First-principles data

DFT-r2SCAN gives indium(I) sulfide (In2S) (space group Cmcm, no. 63) ((001) plane strained biaxially by -4.5%, remaining dimensions unchanged) (remark: without LO-TO splitting) a highest phonon wavenumber at q = 0 (without LO–TO splitting) of 221 cm-1.
DFT-PBEsol predicts that SrMgC2O6 (space group R-3) has an average electron effective mass of 1.37 m_0.
rev-vdW-DF2 gives Sr2AgAuNi2Si4 (space group C222) a computed electronic band gap of 0.00 eV.
HISS+SOC gives Cd2Si2PSb3 (space group C2) an average electron effective mass of 0.17 m_0.
DFT-HSE06 predicts that Sc4InSiC2 (space group P-6m2) has a mean atomic volume of 17.4 Å3/atom.
DFT-r2SCAN predicts that W3VN4 (space group Amm2, no. 38) (at the lattice parameters of TaW3N4) has an electron-phonon coupling strength λ of 1.137 and an electronic mean free path ℓ at room temperature of 2.350 nm.
DFT-HSE06 gives CsNa2RhCl6 (space group R-3) (at 4 GPa) a computed electronic band gap of 3.68 eV.
mBEEF gives Sn2Ru3Nb2 (space group R3m, no. 160) an average electron effective mass of 0.28 m_0.
DFT-r2SCAN predicts that magnesium peroxide (MgO2) (space group Pa-3, no. 205) has a lowest optical phonon frequency at Γ (imaginary shown as negative) of 227.3 cm-1, an average electronic part of the relative permittivity of 2.849, an isotropically averaged refractive index n(λ → ∞) of 1.688 and a ne − no of 0.000.
DFT-PBEsol predicts that Ga4Pt2MgSr (space group Amm2, no. 38) has a ΔEf of -0.64 eV per atom.
PET-MAD-S 1.6 (machine-learned potential) predicts that MgRaAsH (space group P3m1, no. 156) (remark: without LO-TO splitting) has a highest phonon wavenumber at q = 0 (without LO–TO splitting) of 1021 cm-1.
DFT (LDA) gives Cu2NiBa (space group R-3m, no. 166) a density of states within about 0.2 eV of the Fermi energy of 0.566 states/eV per atom and an average Fermi velocity of 4.494 10⁵ m/s.
vdW-DF2 predicts that FeIr7 (space group Fm-3m) (remark: not the ground state) has a total magnetic moment per atom of 0.46 μB/atom.
GW (G₀W₀@PBEsol) gives GaYNa2S4 (space group I-4, no. 82) a computed electronic band gap of 4.59 eV.
optB88-vdW gives Co2RuFeZr2Sc2 (space group I4mm, no. 107) (+2.4% (001) biaxial strain) a mean atomic volume of 16.4 Å3/atom.
DFT-r2SCAN predicts that ZrGeSiN4 (space group Imma, no. 74) has a mean atomic volume of 10.7 Å3/atom.